Simulation summary

crystal, symmetry, functional, atomic volume [Å³ per atom]
MgV6Cu7, C2/m, r2SCAN meta-GGA, 12.9
LaHf2NbN4, "R-3m, rhombohedral", r2SCAN meta-GGA, 12.7
Sc4ZrNb3Al6, P6mm, r2SCAN meta-GGA, 18.6
Cu3Al15TeS23, "P1, triclinic", r2SCAN+rVV10, 20.5